Calculated properties

KRb3Li4Te4 [P-1] / PBEsol+D4 / compression modulus 21 GPa